Calculated properties

compound  case  theory  remark  result
MoO₂Cl₂* on Al-precovered Mo(321), 5.4 Al nm⁻²  1.11 nm² surface supercell  RPBE//rev-vdW-DF2  the same calculation in rev-vdW-DF2 missed its lab check on clean surfaces; it may split as it lands  adsorption energy ΔE_ads (exothermic negative) -3.13 eV
CH₂CHCHCH₂* on O-precovered Rh(211), 5.6 O nm⁻²  1.07 nm² surface supercell  optB88-vdW//rev-vdW-DF2  the same calculation in rev-vdW-DF2 missed its lab check on clean surfaces; the layer rearranges into a higher form than its reference, and a lower one may exist; the search may have missed a lower arrangement of the layer  adsorption energy ΔE_ads (exothermic negative) -2.20 eV; ΔΔE_ads vs. clean surface (positive = weaker binding) 0.58 eV
one more CO adsorbate on an Ir(211) slab preloaded with 9.1 CO per nm²  1.09 nm² surface supercell  RPBE//rev-vdW-DF2  the same calculation in rev-vdW-DF2 missed its lab check on clean surfaces  adsorption energy ΔE_ads (exothermic negative) -0.88 eV; ΔΔE_ads vs. clean surface (positive = weaker binding) 1.26 eV
Ti(OiPr)4 adsorbed on bare β-Si3N4(0001)  coverage 0.67 per nm², intact  HSE06-D3//r2SCAN+rVV10  not checked against measurements; the surface is metastable, as it has a lower form  adsorbate binding energy E_b (more negative = stronger binding) -6.53 eV
RuCp2 adsorbed on AlN(10-10), with one F on each top Al and one H on each top N  molecular adsorption, coverage 1.08 nm⁻²  ωB97M-V//r2SCAN+rVV10  not checked against measurements  adsorbate binding energy E_b (more negative = stronger binding) -0.59 eV
WCl5 adsorbed on hydroxylated bixbyite Y2O3(111), with 3.1 bridging OH per nm²  coverage 0.52 per nm², intact  RPBE-D3//r2SCAN+rVV10  not checked against measurements; at best metastable, as a reacted form is lower in r2SCAN+rVV10; a bond of the surface opens  adsorbate binding energy E_b (more negative = stronger binding) -3.55 eV
cyclopentadiene adsorbed on Al-terminated NiAl(100)  -  optB88-vdW//rev-vdW-DF2  the same calculation in rev-vdW-DF2 missed its lab check  adsorption energy ΔE_ads (exothermic negative) -2.77 eV; formation energy relative to CH₄(g) and H₂(g) 3.20 eV
Br adatom on Si-precovered (15.7 per nm²), Si-terminated TaSi₂(10-12)  1.53 nm² surface supercell  RPBE//rev-vdW-DF2  the same calculation in rev-vdW-DF2 missed its lab check on clean surfaces; the surface itself rearranges; the layer rearranges into a lower form than its reference; the layer has a lower arrangement that the search missed; the layer is metastable  adsorption energy ΔE_ads (exothermic negative) -2.88 eV
CH₃CHNCH₃ on the Al/Cu-terminated (101) facet of the θ phase of CuAl₂  -  optB88-vdW//rev-vdW-DF2  the same calculation in rev-vdW-DF2 missed its lab check  adsorption energy ΔE_ads (exothermic negative) -1.44 eV; formation energy relative to CH₄(g), NH₃(g) and H₂(g) 1.97 eV
Co(acac)3 adsorbed on Co/Si-terminated CoSi(100) precovered with 5.1 Cl per nm²  1.56 nm² cell, acac: acetylacetonate  optB88-vdW//rev-vdW-DF2  the same calculation in rev-vdW-DF2 missed its lab check on clean surfaces  adsorption energy ΔE_ads (exothermic negative) -0.96 eV
Zn(C₂H₅)₂ adsorbed at Ru(0001) with 3.1 nm⁻² of pre-adsorbed Me-amd  1.59 nm² cell, Me-amd: N,N'-dimethylacetamidinate  r2SCAN+rVV10//rev-vdW-DF2  the same calculation in rev-vdW-DF2 missed its lab check on clean surfaces  adsorption energy ΔE_ads (exothermic negative) -1.16 eV
SiHCl₃/TiN(111) (Ti-terminated, clean)  molecular adsorption, coverage 1.08 nm⁻²  rev-vdW-DF2  the same calculation in r2SCAN+rVV10 missed its lab check; at best metastable, as a reacted form is lower in r2SCAN+rVV10  adsorbate binding energy E_b (more negative = stronger binding) -0.77 eV